DFT-r2SCAN run on amorphous oxide of Ga and Zn in the atomic ratio 5:1, H atom (neighbours Ga at 1.57 Å (which has 3 O), Zn at 1.96 Å (3 O); nearest O at 2.47 and 2.67 Å; H at 2.12 Å) at an O vacancy holding two H (charge +1; as two H on metals; the missing O was bonded to 2 Ga and 2 Zn; nearest metals Ga at 2.0 Å, Zn at 2.0 Å, Zn at 2.3 Å, Ga at 2.4 Å and Ga at 3.3 Å) (remark: a learned potential made the glass; this form is never the stable one in HSE06) finished: net s spin on the atom (in its PAW sphere) = 0.018 electrons
transition-state theory on rev-vdW-DF2//r2SCAN+rVV10 run on Cl-terminated Si(100)-(2×1), one Cl per dimer atom, etch step (*Si)SiCl3 → *SiCl + SiCl2(g) (SiCl2 leaving; once the site has reacted with 2 Cl2; Ge in place of one of the site's Si neighbours), 1.18 nm² cell (remark: r2SCAN+rVV10 missed its lab check on barriers; includes the strain of a crowded layer) finished: log10 of the rate constant of crossing the barrier in s⁻¹ (25 °C) = 0.8, log10 of the rate constant of crossing the barrier in s⁻¹ (250 °C) = 6.0, log10 of the rate constant of crossing the barrier in s⁻¹ (600 °C) = 8.9
ωB97M-V/SMD//B3LYP-D4 with no outer waters run on aqueous conversion of [Y(C2O4)(H2O)7]⁺ (tricapped trigonal prismatic, singlet, ligand bound by 2 carboxyl O) to [Y(C2O4)(H2O)5]⁺ (capped trigonal prismatic, singlet, ligand bound by 2 carboxyl O), balanced by liquid water; ligand, in any protonation state: oxalate (remark: not checked against measurements) finished: standard Gibbs energy change at 25 °C = -11.6 kJ/mol
r2SCAN + Landauer transport run on asymmetric 90.0° tilt grain boundary about [110], (-1 1 0)/(0 0 -1) in bcc Mo (remark: this method missed its lab check) finished: specific resistance = 1.18 fΩ m², mean electron reflection probability (incident from the (-1 1 0) grain) = 56.8 %, mean electron reflection probability (incident from the (0 0 -1) grain) = 60.2 %, Landauer conductance per area = 0.4951 ×10¹⁵ S/m²